Within rev-vdW-DF2, the band of the antisymmetric N-C stretch of CH3 bonded to N (mixed with the rock of CH3 bonded to N; skeletal bend at Si bonded to two C, N and O; one mode per cell) at the reacting site after the step O-H* + SiMe2(NMe2)2 → O-SiMe2(NMe2)* + HNMe2 on α-cristobalite SiO₂(101) surface with 4.9 single silanol groups per nm² (computational cell 1.6 nm² in area) (remark: not checked against measurements; the product may have lower forms) is found to have a surface-normal component of the infrared intensity per cell of 0.2 km/mol.

Within DFT-PBEsol, the band of the Si-Si stretch of Si bonded to C, two Cl and Si (mixed with the symmetric Si-Cl stretch of Cl bonded to Si; motion of the slab's own bonds; one mode per cell) at the reacting site after the step Si-H* + Si(nPr)Cl3 → Si-Si(nPr)Cl2* + HCl on H/Si(100)-(2×1) at 1 ML coverage (one H on each dimerized Si) (computational cell 1.2 nm² in area) (remark: not checked against measurements; the product may have lower forms) is found to have a surface-normal component of the infrared intensity per cell of 0.3 km/mol.

Within rev-vdW-DF2, the band of the N-C stretch of CH3 bonded to N (mixed with the skeletal bend at N bonded to two C and Hf; the highest in wavenumber of 3 such; one mode per cell) at the reacting site after the step N-H* + Hf(NEtMe)4 → N-Hf(NEtMe)3* + HNEtMe on β-Si₃N₄(0001) surface terminated with 6.0 NH₂ and 6.0 NH per nm² (computational cell 1.5 nm² in area) (remark: not checked against measurements; the product may have lower forms) is found to have a surface-normal component of the infrared intensity per cell of 1.4 km/mol.

Within rev-vdW-DF2, the band of the torsion of OH bonded to Hf (mixed with the motion of the slab's own bonds; one mode per cell) at the reacting site before the step O-H* + MoO2Cl2 → O-MoO2Cl* + HCl on hydroxyl-terminated monoclinic HfO₂(-111) with 2.3 terminal and 2.3 bridged OH per nm² (computational cell 1.3 nm² in area) (remark: not checked against measurements; less sure, as it couples to atoms that were held) is found to have a surface-normal component of the infrared intensity per cell of 17 km/mol.

The band of the antisymmetric C-H stretch of CH3 bonded to Si (6 modes per cell) at the reacting site after the step O-H* + SiMe3Cl → O-SiMe3* + HCl on hydroxyl-terminated α-Al₂O₃(0001) (15.3 μ-OH/nm²) (computational cell 1.4 nm² in area) was studied in HSE06-D3(BJ) (remark: not checked against measurements; the product may have lower forms), where its surface-normal component of the infrared intensity per cell equals 23 km/mol.